DFT results

We ran r²SCAN on MgZn3Te4 in Amm2 (+1.5% biaxial strain in the (001) plane) and found that its longest distance from Zn to its first shell of neighbours is 2.698 Å and its strain normal to the (001) plane is -1.778 %.
We ran GGA-PBE on BeZn2 in Amm2, #38 (-1% biaxial strain in the (100) plane) and found that its longest distance from Zn to its first shell of neighbours is 2.840 Å and its strain normal to the (100) plane is 0.757 %.
When Mg3ZnO4 in Pmmm, #47 (-2% uniaxial strain along [100]) is calculated with GGA-PBEsol, the longest distance from Zn to its first shell of neighbours is 2.126 Å and the mean transverse strain is 0.445 %.
When CdZnGe4O10 in Amm2, #38 (-2.4% biaxial strain in the (001) plane) is calculated with GGA-PBEsol, the longest distance from Zn to its first shell of neighbours is 2.280 Å and the strain normal to the (001) plane is 3.213 %.
We ran r²SCAN on MgZnS2 in Cm, #8 (+1.2% biaxial strain in the (001) plane) and found that its longest distance from Zn to its first shell of neighbours is 2.368 Å and its strain normal to the (001) plane is -0.916 %.
When ZnC2Se2 in Pc, #7 (-1.2% biaxial strain in the (010) plane) is calculated with GGA-PBEsol, the longest distance from Zn to its first shell of neighbours is 2.491 Å and the strain normal to the (010) plane is 0.848 %.
When Zn7S6Se in Imm2, #44 (-1.5% biaxial strain in the (001) plane) is calculated with r²SCAN, the longest distance from Zn to its first shell of neighbours is 2.428 Å and the strain normal to the (001) plane is 1.737 %.
When Co3ZnSi5 in P3m1, #156 (+3.6% biaxial strain in the (0001) plane) is calculated with GGA-PBE (remark: doubtful), the longest distance from Zn to its first shell of neighbours is 2.777 Å.
When MgZn4O5 in Cm, #8 (-2.4% biaxial strain in the (100) plane) is calculated with GGA-PBE, the longest distance from Zn to its first shell of neighbours is 2.000 Å and the strain normal to the (100) plane is 2.535 %.
When MgCdZn2Te4 in Cm, #8 (+1.5% biaxial strain in the (001) plane) is calculated with r²SCAN, the longest distance from Zn to its first shell of neighbours is 2.689 Å and the strain normal to the (001) plane is -1.517 %.
When CdZnW2O8 in P2, #3 (at 20 GPa) is calculated with GGA-PBEsol, the longest distance from Zn to its first shell of neighbours is 2.122 Å and the change in volume is -10.28 %.
When MgHg3Zn4S8 in Pm (+0.75% uniaxial strain along [100]) is calculated with GGA-PBEsol, the longest distance from Zn to its first shell of neighbours is 2.402 Å and the mean transverse strain is -0.251 %.
When GdPt2AgZn2 in Imm2 (-2.4% biaxial strain in the (001) plane) is calculated with GGA-PBE, the longest distance from Zn to its first shell of neighbours is 3.173 Å and the strain normal to the (001) plane is 2.443 %.
We ran GGA-PBEsol on Mg2CdZnO4 in Pm, #6 (+1.6% biaxial strain in the (001) plane) and found that its longest distance from Zn to its first shell of neighbours is 2.018 Å and its strain normal to the (001) plane is -1.751 %.
We ran GGA-PBE on ZnSiO3 in C2/m, #12 (+1% uniaxial strain along [010]) and found that its longest distance from Zn to its first shell of neighbours is 2.034 Å and its mean transverse strain is -0.197 %.
When Zn3O2S in Imm2, #44 is calculated with GGA-PBE, the longest distance from Zn to its first shell of neighbours is 2.043 Å.
We ran GGA-PBE on ZnSiN2 in P21/c, #14 (-0.5% biaxial strain in the (001) plane) and found that its longest distance from Zn to its first shell of neighbours is 2.113 Å and its strain normal to the (001) plane is 0.317 %.
When CdZnO2 in Cm (-2% biaxial strain in the (001) plane) is calculated with GGA-PBEsol, the longest distance from Zn to its first shell of neighbours is 1.996 Å and the strain normal to the (001) plane is 2.941 %.
When CdZn3O4 in Amm2, #38 (+1.5% biaxial strain in the (001) plane) is calculated with GGA-PBE, the longest distance from Zn to its first shell of neighbours is 2.068 Å and the strain normal to the (001) plane is -2.342 %.
When MgZnSiO4 in Imma is calculated with GGA-PBEsol, the longest distance from Zn to its first shell of neighbours is 2.154 Å.
When NiZnSn8 in C222 (+1.5% biaxial strain in the (100) plane) is calculated with GGA-PBE, the longest distance from Zn to its first shell of neighbours is 2.932 Å and the strain normal to the (100) plane is -1.078 %.
We ran GGA-PBEsol on MnZnSe2 in C2/m, #12 (-2% biaxial strain in the (001) plane) and found that its longest distance from Zn to its first shell of neighbours is 2.630 Å and its strain normal to the (001) plane is 1.911 %.
We ran GGA-PBE on Zn3SSeTe in Cm, #8 (-0.8% uniaxial strain along [010]) and found that its longest distance from Zn to its first shell of neighbours is 2.653 Å and its mean transverse strain is 0.222 %.
When ZnHgSSe in Pmm2, #25 (+1.5% biaxial strain in the (001) plane) is calculated with r²SCAN, the longest distance from Zn to its first shell of neighbours is 2.466 Å and the strain normal to the (001) plane is -2.008 %.